First-principles data

r2SCAN meta-GGA run on CoPt2 (P-3m1) finished: formation energy from the elements = -0.1 eV/atom
r2SCAN meta-GGA run on ZnO (Cmmm) finished: mass density = 6.13 g/cm3, E_compound − E_competing phases = 115 meV atom⁻¹, E_coh per atom = 3.65 eV/atom; vs expt.: ZnO (hexagonal, P63mc): cohesive energy = 3.7563 eV per atom (0 K); ZnO (zincite, P63mc): density = 5.675 g/cm³ (298 K, theoretical, from X-ray diffraction)
r2SCAN meta-GGA run on Hf3N4 (Pnma), neutral N vacancy, N-rich regime finished: ΔEf = 3.1 eV
r2SCAN meta-GGA run on V3Mn4Al (Pmmm) finished: mean atomic volume = 14 Å³/atom
r2SCAN meta-GGA run on HfPd4PtAu4 (Cmmm) finished: mass density = 16.11 g/cm3, E_compound − E_competing phases = 15 meV atom⁻¹, E_coh per atom = 4.67 eV/atom, total density of states (TDOS) at EF = 0.26 per eV per atom
r2SCAN+rVV10 run on AlAsO4 (P2/c) finished: mass density = 5.25 g/cm3, E_compound − E_competing phases = 21 meV atom⁻¹, E_coh per atom = 5.25 eV/atom; vs expt.: AlAsO4 (trigonal, P3121): density = 3.359 g/cm³
r2SCAN meta-GGA run on TaC (P63/mmc) finished: mass density = 13.68 g/cm3, E_coh per atom = 8.13 eV/atom, total density of states (TDOS) at EF = 0.338 per eV per atom; vs expt.: TaC (cubic, Fm-3m): cohesive energy = 8.51 eV per atom (atomization energy from thermochemical data at 298 K); TaC (rock-salt (B1), Fm-3m): density = 14.53 g/cm³ (X-ray diffraction)
r2SCAN+U run on K3WO5 (Cmc2_1) finished: mean atomic volume = 20 Å³/atom